Simulation summary

* Ga3AlSb3P (R3m): HSE06 harmonic average of the effective mass of holes over crystal directions 0.139 m_e, Ga4Sb3P–Al4Sb3P mixing energy (P-43m endmembers as reference) 2.232 meV per atom
* VTa3Zn6O16 (Cm): r²SCAN (remark: doubtful) harmonic average of the effective mass of holes over crystal directions 2.212 m_e
* Al4ScSb2P3 (P1): LDA harmonic average of the effective mass of holes over crystal directions 0.529 m_e, ScAl4P5–ScAl4Sb5 mixing energy (I-4 endmembers as reference) 27.58 meV per atom
* SnZn4GeO8 (F-43m): PBEsol (remark: doubtful) harmonic average of the effective mass of holes over crystal directions 2.264 m_e
* Sn2ZnMgAs4 (Pc): r²SCAN harmonic average of the effective mass of holes over crystal directions 0.168 m_e
* Cu2NaKSe2 (P-3m1): PBEsol+D3(BJ) harmonic average of the effective mass of holes over crystal directions 0.136 m_e
* GaScTe3 (Cmc2_1): optB88-vdW (remark: doubtful: the gap is so narrow that the bands may be inverted) harmonic average of the effective mass of holes over crystal directions 0.297 m_e
* Co4V4SiGe3 (P-43m): r²SCAN harmonic average of the effective mass of holes over crystal directions 1.335 m_e, VCoGe–VCoSi mixing energy (F-43m endmembers as reference) 0.469 meV per atom